| compound | case | method | remark | C_Q(¹⁷O) [MHz] |
|---|---|---|---|---|
| amorphous InGaZnO4 | O atom (bonded to 1 In, 2 Ga and 1 Zn; 2.88 Å from the defect) at an O vacancy holding one H (charge +1; as H on metal; the missing O was bonded to 1 In, 1 Ga and 2 Zn; nearest metals Zn at 2.1 Å, Ga at 2.1 Å, In at 2.1 Å, Zn at 2.3 Å and Zn at 3.3 Å) | HSE06 on r2SCAN geometries | such values missed their lab check; a learned potential made the glass | 2.83 |